Compound	Space group	Theory	Wavenumber of the lowest-lying optical phonon at the Brillouin zone centre (negative if imaginary) [1/cm]
HfSnO4	I41md	DFT-PBE	71.70
Zn2Ge	Fm-3m	DFT-PBEsol	127.9